{"compound": "Nb2MnCoSb2", "space_group": "R3m", "system": "+3% strain along the [11-20] axis, no transverse cell relaxation", "method": "DFT (PBE)", "mean nearest-neighbor separation [angstrom]": 2.554, "minimum first-shell distance around Nb [angstrom]": 2.476, "longest Nb bond length in the first coordination shell [angstrom]": 3.045}